First-principles data

Formula, Space group, System, Theory, Remark, Result
fluorine-terminated m-HfO₂(-111) with a F surface density of 18.3 nm⁻², -, "reaction Hf(tfac)* + 3 F* → Hf vacancy + HfF3(tfac)(g) (tfac = trifluoroacetylacetonate) at a top Hf atom (originally bonded to 6 F; already out on the surface, 6.3 Å from its lattice site), after surface restructuring, in a cell of 1.31 nm²", r2SCAN+rVV10, "not checked against measurements; the surface has many rebuilt forms, and lower ones may exist; the surface is metastable, as it has a lower form", energy required for desorption of the etch product 3.54 eV
cubic trimolybdenum silicide, "Pm-3n, no. 223", interstitial Cu (Cuᵢ) diffusion, PBEsol on r2SCAN geometries, not checked against measurements, migration energy for three-dimensional diffusion 0.27 eV; dissolution energy of Cu at the rate-limiting saddle point (reference: bulk copper) 6.26 eV
bare InAs(111)B-(2×2), -, "reaction InCH3(g) → InCH3* (adsorption of a growth species), 1.92 nm² simulation cell", HSE06-D3(BJ)//r2SCAN+rVV10, not checked against measurements; includes a rearrangement of the surface, adsorption energy E_ads (negative if bound) -1.81 eV
the reaction SiBr3CH3* → SiBr3* + CH3* on Si-terminated TiSi(210) (axes b < c < a), -, -, RPBE//rev-vdW-DF2, not checked against measurements, reaction energy with each species adsorbed separately -0.27 eV
α-quartz silica, "P3₂21, no. 154", "C_O-F_O complex, μ_tot(q = +3) = 0 μB, μ_tot(q = +2) = 1 μB", DD-r2SCAN, one charge is never the lowest (negative U); the pair isn't bound at some charges; an unsure charge correction; such values missed their lab check, "Eem for electron capture at q = +3 (vertical, if radiative) 6.20 eV; vertical optical transition energy for electron ionization at q = +2 9.62 eV; vertical luminescence energy for valence-band hole capture, initial defect charge +2 0.96 eV; vertical valence-band-to-defect transition energy, initial charge +3 4.38 eV"
a 6-atom In cluster on monolayer 1T-SnS2, -, -, r2SCAN+rVV10, "this method missed its lab check; reactions weren't searched for, so a lower one may exist", energy of the surface-bond-breaking configuration relative to the lowest-energy intact configuration -0.62 eV
substitutional Zr on the Ru site in amorphous Ru₅₀Zr₅₀, -, "sample mean, one value per site", RPBE on r2SCAN geometries, not checked against measurements; a learned potential made the glass; only 2 sites gave a value; sites were chosen for an easy hop of the host's atom, "vacancy binding energy, Eb, with a neighbouring Ru vacancy (positive if attractive) -0.22 eV"
amorphous HfOF₂, -, "reaction Hf* + 4 F* + Sn(acac)2(g) → Hf vacancy + HfF3(acac)(g) + SnF(acac)(g) at a top Hf atom (originally bonded to 6 F), in-plane supercell area: 1.39 nm2", r2SCAN+rVV10, this method missed its lab check on which materials etch; one site of one small amorphous model, overall ΔE per removed atom 2.42 eV
the reaction Rh(CH2CHCH2)(CO)2* → Rh(CH2CCH2)(CO)2* + H* on Si-terminated MnP-type RhSi(011) (axes b < a < c) precovered with 3.8 N(CH3)2 per nm², -, 1.58 nm² cell, RPBE//rev-vdW-DF2, "the barrier may be too low, as DFT didn't follow the whole path; the reactant is unbound in this method, so this means little", activation barrier relative to the adsorbed reactant 1.58 eV
transition state for the insertion reaction GeH₄ + SiHCl → GeH₃SiH₂Cl in the gas phase, -, on the singlet potential energy surface, ωB97X-D3(BJ), -, distance between the Ge and H atoms of the bond being broken 1.81 Å; Ge–H Mayer BO (bond being broken) 0.35; incipient Ge–Si bond distance 2.46 Å; MBO of the forming Ge–Si bond 0.70; incipient Si–H bond distance 1.68 Å; MBO of the forming Si–H bond 0.57
near-interface C_Si in SiO₂/4H-SiC (polar faces), -, "d = 3.8 Å into 4H-SiC, interface 2: SiO₂/C-face 4H-SiC(000-1)", r2SCAN meta-GGA, one site in one model; one charge is only metastable; its depth differs with its charge; the same calculation in HSE06 missed its lab check, Fermi level above the 4H-SiC VBM at which charge states +1 and 0 have equal formation energy -0.47 eV
pristine rutile GeO₂(110) after substitution of 2 Br for each of 1.9 O/nm², -, in-plane supercell area: 1.07 nm2, rev-vdW-DF2//r2SCAN+rVV10, sensitive to the slab's thickness, "vacuum potential energy step change from the unmodified surface, relative to the deep-slab potential -0.23 eV"
"aqueous cleavage of the Ge-Ge bond of GeH-Ge at a corner of a ten-atom cage cut from germanium and capped with H, as on a (111) face (a cluster model of germanium) by HF", -, "dissociative reaction path, 1 M etchant, 3 added explicit waters", B3LYP-D4/C-PCM, this method missed its lab check; ωB97M-V's barriers for Ge and SiGe are far above those from measured etch rates, Gibbs energy change at 25 °C on going from the structure at the foot of the ωB97M-V barrier to the one at its top 180.2 kJ mol⁻¹
"vacancy-compensated La-doped Pca2₁ ZrO₂, La on 6.25% of cation sites and vacancies on 1.56% of O sites", -, "(001) film, -3% biaxial strain, one Zr₃₀La₂O₆₃ SQS, lowest-barrier unconstrained switching path found, 32 f.u.", DFT (PBEsol), not checked against measurements; the path passes a structure below both polar states, polarization reversal barrier 23.2 meV per formula unit
reaction SiF* + H* → HF* + Si* on Si-terminated ZrSi2(021) (axes c < a < b), -, -, harmonic transition-state theory on optB88-vdW//rev-vdW-DF2, the same calculation in rev-vdW-DF2 missed its lab check on barriers, "log10 of the forward rate coefficient in s⁻¹ per surface site at 200 °C, for unit coverages of the reactants -12.1; log10 of the forward rate coefficient in s⁻¹ per surface site at 300 °C, for unit coverages of the reactants -7.7; log10 of the forward rate coefficient in s⁻¹ per surface site at 400 °C, for unit coverages of the reactants -4.6; log10(k_rev/s⁻¹) at 300 °C, per site at unit coverages 6.0"
BAs (F-43m) with O on 6.25% of the As sites (2.3×10²¹ cm⁻³), -, "periodic array of neutral dopants, at the undoped r2SCAN lattice, site symmetry mm2, no spin-orbit coupling", LAK on r2SCAN geometries, not checked against measurements; the valence band edge is ill-defined, "theoretical E − E_VBM of the second-lowest majority-spin impurity band in the gap, band average 0.78 eV; theoretical second-lowest majority-spin in-gap impurity band bottom above the VBM 0.55 eV; theoretical upper edge of the second-lowest majority-spin in-gap impurity band relative to the VBM 1.08 eV; occupation of the second majority-spin in-gap impurity band counted up from the lowest 0.0 %; O-projected weight of the second-lowest majority-spin impurity band within the bandgap 4 %; fraction of the second-lowest majority-spin in-gap impurity band localized on the neighbors of O 54 %"
freestanding 2H-phase WSe₂ monolayer with one Se atom replaced by P under 4% in-plane biaxial tension, -, -, r2SCAN+rVV10+SOC, such values missed their lab check, (+1/0) donor level above the valence band -0.34 eV; (+1/0) donor level below the conduction band 1.30 eV; absolute (+1/0) transition level (vacuum level = 0) -5.60 eV; (0/−1) acceptor level above the valence band 0.46 eV; (0/−1) acceptor level below the conduction band 0.50 eV; absolute (0/-1) transition level (vacuum level = 0) -4.80 eV
gaseous FeCpMe(CO)2, -, name: dicarbonyl(cyclopentadienyl)(methyl)iron, G0W0@ωB97X-D3(BJ)//ωB97X-D3(BJ), not checked against measurements, "binding energy of occupied level 19 counted down from the HOMO, degenerate levels counted once 23.1 eV; binding energy of occupied level 20 counted down from the HOMO, degenerate levels counted once 27.6 eV; binding energy of occupied level 21 counted down from the HOMO, degenerate levels counted once 34.4 eV"
Si–N bond rupture upon HF attack on the silicon nitride model compound SiF₃-NHSiH₃ in aqueous media, -, "with 4 extra explicit water molecules and 1 M etchant, via an associative route", ωB97M-V/C-PCM//B3LYP-D4, this method missed its lab check; the change with temperature is unreliable; ωB97M-V's Si-N barriers are far below those from measured etch rates, log10(k_Eyring/s⁻¹) per bond at 80 °C with 1 mol/L etchant 5.2
bare Ta(110), -, "Si atom (in C4H12NSi; bonded to N and 2 C, and to 3 Ta of the surface) of reacted SiMe2(NMe2)2 (split into C4H12NSi (on Ta), C2H5N (on Ta) and H (on Ta)), coverage 0.81 per nm²", PBEsol ΔSCF on r2SCAN+rVV10 geometries, "its lab check passed, but had no case like this; other products may be lower", "Si 2p3/2 BE (vs. EF, one-point calibration to experiment) 100.25 eV"
"Si–Si bond breaking in SiH₃–SiH₃ by the F⁻ ion in aqueous medium, a molecular cluster model of silicon", -, "with 2 extra explicit water molecules and 1 M etchant, via an associative route", DLPNO-CCSD(T)/CBS//B3LYP-D4 plus ωB97M-V/SMD solvation, "this method missed its lab check; the change with temperature is unreliable; rough, as its top isn't a saddle", log10(k_Eyring/s⁻¹) per bond at 80 °C with 1 mol/L etchant 0.6
aqueous Si-O scission with OH⁻ as the etching species (SiF₃-OSiH₃ cluster for SiO₂), -, "explicit solvation by 4 further H2O, 1 mol dm⁻³ etchant, associative mechanism as an alternative to the lowest route found", DLPNO-CCSD(T)/CBS//B3LYP-D4 plus ωB97M-V/SMD solvation, "this method missed its lab check; rough, as a constrained structure stands in for a saddle", Gibbs free energy barrier at 25 °C (largest rise from the reactants or any preceding minimum) 77.1 kJ mol⁻¹
tetragonal hafnium oxide, -, Coᵢ center, r2SCAN with HSE06 band edges, a lower state may be missing, zero-phonon transition energy for electron capture by the q = +2 defect 3.38 eV; Franck–Condon relaxation energy on electron trapping by the +2 charge state 1.20 eV; avg. phonon energy (e⁻ capture at q = +2) 54 meV; lower limit of the Huang-Rhys parameter for electron capture at q = +2 22.2; classical barrier for electron capture by multiphonon emission at a center of charge +2 0.99 eV; emission bandwidth at 300 K for electron capture by a center of charge +2 0.68 eV
amorphous InGaZnO₄, -, metal atom (of those within 4 Å) whose 1s level changes most at interstitial H (charge +1), HSE06 ΔSCF on r2SCAN geometries, "not checked against measurements; a learned potential made the glass; without the cell's charged background, about 0.2 eV higher per unit of positive charge; some sites include a lasting rearrangement of the glass", "Ga 2p core-level shift (CLS) averaged over 26 Ga sites and referenced to the mean Ga binding energy in the defect-free film 0.30 eV; lowest Ga 2p chemical shift from the mean gallium binding energy in the defect-free film (26 sites where the atom is gallium) -0.16 eV; maximum ΔEB(Ga 2p) over 26 Ga-occupied sites, referenced to the mean for Ga in the defect-free film 0.69 eV; Ga 2p core-level shift (CLS) averaged over the 18 sites with 4 O as bonded neighbours and referenced to the mean Ga binding energy in the defect-free film 0.33 eV; In 3d core-level shift (CLS) averaged over 13 In sites and referenced to the mean In binding energy in the defect-free film 0.11 eV"
hexagonal Al₃Ir, "P6₃/mmc, no. 194", "free-standing 0.98 nm diameter [0001] nanowire, 38 atoms per unit cell, composition Al₂₈Ir₁₀, T = 300 K, transport along the wire axis", r2SCAN meta-GGA, "not checked against measurements; partly reconstructed from the ideal cut; magnetic here, unlike the bulk, perhaps spuriously; another spin state competes", ballistic conductance 5.00 G₀; Sharvin conductance per unit area 0.517 ×10¹⁵ S/m²; ballistic conductance per unit area relative to bulk 1.55; electrical conductivity normalized to the bulk value for the same constant relaxation time 1.21; majority-spin fraction of the ballistic conductance 51 %
a free-standing (001) film of 6 cation layers cut from polar orthorhombic (Pca21) ZrO2, -, "polar axis c, with 1 NH3 taken up on each face per 27 Å² cell, faces named by its polarization as cut", LDA on r2SCAN+rVV10 geometries, "not checked against measurements; the film left that phase as it relaxed, and what it became depends on the search; rough, as the bare film leaves this phase", adsorption energy per NH₃ relative to the bare film (negative if favorable) -1.718 eV
Mo((CH3)3CN)2(N(CH3)2)2 adsorbed on Mo(110) precovered with 14.3 Al per nm², -, 1.75 nm² cell, rev-vdW-DF2, -, shortest Mo–Al bond length between adsorbate and surface 2.63 Å; shortest N–Al bond length between adsorbate and surface 1.93 Å; longest C–C bond in the adsorbed species 1.55 Å; longest molybdenum-nitrogen bond length in the adsorbate 2.32 Å; longest carbon-nitrogen bond length in the adsorbate 1.51 Å
Si(001)-2×1 surface without adsorbates, -, "band of the rock of PH2 bonded to Ge (one mode per cell) at the reacting site after the step PH3(g) → PH2* + H* (at the two atoms of one dimer (bare Ge and bare Ge)), slab model with a cell area of 2.4 nm²", r2SCAN+rVV10, not checked against measurements; the product may have lower forms, infrared band strength per cell for out-of-plane polarisation 1.4 km/mol
3C-silicon carbide, -, "interstitial Mo (Moᵢ) diffusion, path: the lowest for long-range travel, charge 0", r2SCAN meta-GGA, not checked against measurements, lowest eigenvalue of the saddle-point elastic dipole tensor relative to the orientation-averaged ground state (positive for lattice expansion) -7.2 eV; intermediate principal value of the saddle-point elastic dipole tensor relative to the orientation-averaged ground state (positive = expansive) -1.0 eV; largest eigenvalue of ΔPij = Pij(saddle) − ⟨Pij(ground state)⟩ averaged over orientations (positive for lattice expansion) 11.7 eV
gaseous Te(OiPr)2, -, name: diisopropoxotellurium, ωB97X-D3(BJ), -, Hirshfeld charge on Te 0.31 e; Hirshfeld charge on each isopropoxo ligand -0.15 e
O vacancy near the interface of SiO₂ on Si₀.₂₅Ge₀.₇₅(001) at its own lattice constant, -, "0.1 Å into the Si0.25Ge0.75 from interface 1, total charge +1, reaction: Si-H-Si → Si-Si + H on a nearby anion", HSE06 hybrid DFT, one path at one site in one model; not checked against measurements, ΔE‡ (forward) 1.92 eV
A-type lanthanum oxide, -, "Bi_La center, μ_tot(q = 0) = 0 μB, μ_tot(q = -1) = 1 μB, q = 0 in a metastable atomic configuration", r2SCAN meta-GGA, one charge is never the lowest (negative U); such energies were too low in their lab check, vertical optical transition energy for electron ionization at q = -1 2.22 eV